DFT results

wurtzite FeN, (11-20) slab, NSP calculation; GGA-PBEsol; vacuum work function 4.9 eV